DFT results

* Co5Pd (space group P-3m1), (10-10) surface, 6.6 Å film: MEAM (force field) surface energy γ 2.08 J/m2
* Fe$_{12}$CoNi$_3$ (space group Pm$\bar{3}$m): EAM (force field) volume per atom 11.6 Å3/atom
* SrNi2Ga2 (space group I4/mmm): hybrid DFT (HSE06) (remark: doubtful: it includes the strain energy of another functional's geometry) E$_{form}$ -0.36 eV per atom
* (100)-oriented Pd$_7$AlGe$_2$ surface (space group I4/mmm), thickness t = 8.0 Å: DFT (r2SCAN) density of states N(E) averaged over approximately E$_F$ ± 0.2 eV 0.357 states/eV per atom
* Nb$_2$Co$_3$Zn$_2$ (space group R$\bar{3}$m): DFT (r2SCAN) magnetization M 0.16 μB/atom
* Ca$_3$BPO$_3$ (space group P6$_3$/mmc), neutral phosphorus self-interstitial, 48 atoms per supercell: PBE0-1/3 (remark: doubtful) calculated max. energy gap near E$_F$ 2.272 eV
* (010)-oriented CsZnInP$_2$ surface (space group C2/m), thickness t = 6.2 Å: PET-OMat-S (machine-learned potential) surface energy γ 0.41 J/m2
* ScRh2Si2 (space group I4/mmm), (100) surface, 5.9 Å film: hybrid DFT (HSE06) (remark: doubtful: it includes the strain energy of another functional's geometry) surface energy γ 2.15 J/m2
* Rb$_2$Bi$_2$O$_5$ (space group P1): MACE-MPA-0 (machine-learned potential) (remark: doubtful: the cells may differ in a second way, such as a distortion that only some of them made, so their differences needn't come from the stated change) E$_{form}$ -1.37 eV per atom
* Nb$_2$Ru (space group P$\bar{3}$m1), neutral missing niobium atom (next to 2 Nb and 6 Ru), 54 atoms per supercell: DFT (r2SCAN) density of states N(E) averaged over approximately E$_F$ ± 0.4 eV 0.560 states/eV per atom
* TaNbMoAl$_9$ (space group Cm), neutral missing aluminum atom (next to 8 Al, 2 Nb and 2 Ta), supercell size: 36 atoms, reference: pure elements: MS-B86bl (remark: doubtful: it includes the strain energy of another functional's geometry) ΔE$_f$ 1.53 eV
* Ca$_2$MgAsBi (space group Cmc2$_1$): hybrid DFT (HSE06) calculated bandgap 1.42 eV
* BaSr3Pd (space group I4mm): PET-OMAD-S (machine-learned potential) volume per atom 45.0 Å3/atom
* Hg10SSeTe8 (space group P1), neutral point defect V_Te (site 3 of 8), 40-atom supercell: HSEsol calculated occupied-unoccupied gap 0.061 eV
* thortveitite-type In$_2$Ge$_2$O$_7$ (space group C2/m): evGW@r²SCAN calculated max. energy gap near E$_F$ 4.478 eV, calculated occupied-unoccupied gap 4.478 eV [experimental value: band gap = 4.43 eV]
* Nb2O5 (space group P-1), Co substituting for Nb, 1 in 8: optB88-vdW (remark: doubtful: it includes the strain energy of another functional's geometry) ΔE$_{sub}$ 8.94 eV